We ran r²SCAN on Ag2BeSnTe4 [I-42m, #121] and found that its mass per unit volume is 5.84 g/cm^3, its formation energy ΔE_cp relative to the most competing phases is 33 meV/atom and its E_coh per atom is 2.94 eV/atom. We ran r2SCAN+rVV10 on the (100) surface of PbPo [Fm-3m] and found that its surface formation energy is 0.33 J/m². When CsC2NS2O4F6 [C2/c, #15] is calculated with HSE06+D3, the net spin moment is 0.00 μB per atom. When Hg2ZnTe3 [Cc, #9] is calculated with derived from DFT (r2SCAN), the r²SCAN bandgap before the G₀W₀ correction is 0.23 eV. When the (1 1 0) surface of ordered BeGe0.5Si0.5P2 [I-4, #82] is calculated with r²SCAN, the surface formation energy is 1.17 J/m². We ran r²SCAN on iron distannide (FeSn2) [I4/mcm, #140] and found that its calculated band gap is 0.00 eV. When SrCaGe [Pnma, #62] is calculated with G0W0 with the Wannier-Mott model (from r2SCAN) (remark: with the binding by the Wannier-Mott model), the calculated optical gap E_opt from G_0W_0 plus the Bethe-Salpeter equation is 1.01 eV and the lowest direct exciton energy (G0W0+BSE) is 1.03 eV. We ran r²SCAN on CdSiAsP [I212121, #24] and found that its calculated direct gap E_g^dir is 1.50 eV. We ran HSE on CuMn2V3(PO4)6 [P1, #1] and found that its calculated direct gap E_g^dir is 2.54 eV, its mass per unit volume is 3.43 g/cm^3 and its formation energy ΔE_cp relative to the most competing phases is 31 meV/atom. When Pt5InAs [P4/mmm, #123] is calculated with r2SCAN+rVV10, the B_0 is 220 GPa. When MnRh3 [Pm-3m, #221] is calculated with r²SCAN (remark: the crystal is unstable), the energy required to release solid manganese is 0.77 eV per Mn atom. When NaYZrS4 [P2/m] is calculated with HSE, the calculated direct gap E_g^dir is 2.00 eV.